DFT results

Task: estimate the LDA result for orthorhombic CuIrAl₄ [Pmmn, orthorhombic] (SL with (m, n) = (2, 2)).
Answer: ΔE_f -0.4 eV atom⁻¹

Task: estimate the HSE06 result for TiNi4 [R-3m] (remark: doubtful: the cell isn't fully relaxed).
Answer: ΔE_f 0.0 eV atom⁻¹

Q: What does HSE06 give for LiNbO2 [P63/mmc]?
A: The ΔE_f is -2.5 eV atom⁻¹.

Q: What does optB88-vdW give for TaMoC2 [P-6m2] (3 + 3 superlattice) (remark: doubtful: it includes the strain energy of another functional's geometry)?
A: The ΔE_f is -0.3 eV atom⁻¹.

Q: What does PBEsol give for monoclinic HfTiCSi [Pm, monoclinic]?
A: The ΔE_f is -0.8 eV atom⁻¹.

Task: estimate the r²SCAN result for monoclinic CaBiSbO₄ [C2/m, monoclinic] (SL with (m, n) = (2, 2)) (remark: doubtful: it includes the strain energy of another functional's geometry).
Answer: ΔE_f -1.9 eV atom⁻¹

Task: estimate the MACE-MPA-0 (machine-learned potential) result for CaYSeS [P4/mmm] (3 + 3 superlattice).
Answer: ΔE_f -2.0 eV atom⁻¹

Q: What does MACE-MPA-0 (machine-learned potential) give for hexagonal Hf₂Ru₂SiGe [P-6m2, hexagonal] (SL with (m, n) = (1, 1))?
A: The ΔE_f is -0.6 eV atom⁻¹.

Task: estimate the PBEsol result for rhombohedral Ta₃Ti₃Ge₂ [R-3, rhombohedral] (SL with (m, n) = (2, 2)).
Answer: ΔE_f -0.3 eV atom⁻¹

Task: estimate the r²SCAN result for hexagonal Hf₃Zr₃MnInBi [P-6, hexagonal] (SL with (m, n) = (1, 1)).
Answer: ΔE_f -0.2 eV atom⁻¹

Task: estimate the PBEsol result for SmInTe2 [R-3m].
Answer: ΔE_f -0.9 eV atom⁻¹

Q: What does LDA give for hexagonal Sr₃Pb₃N₂Bi₂ [P-6m2, hexagonal] (SL with (m, n) = (1, 1)) (remark: doubtful: it includes the strain energy of another functional's geometry)?
A: The ΔE_f is -0.5 eV atom⁻¹.

Task: estimate the HSE06 result for tetragonal TaNbCo [P4/mbm, tetragonal] (SL with (m, n) = (1, 1)) (remark: doubtful: it includes the strain energy of another functional's geometry).
Answer: ΔE_f 0.0 eV atom⁻¹

Q: What does MACE-MPA-0 (machine-learned potential) give for orthorhombic Zr₂CuRh [Cmmm, orthorhombic] (SL with (m, n) = (2, 2))?
A: The ΔE_f is -0.4 eV atom⁻¹.

Q: What does BLYP give for MnFe3 [P4/mmm] (remark: doubtful: it includes the strain energy of another functional's geometry)?
A: The ΔE_f is 0.1 eV atom⁻¹.

Q: What does r²SCAN give for CoNiAlSi2 [P2/m] (1 + 1 superlattice)?
A: The ΔE_f is -0.5 eV atom⁻¹.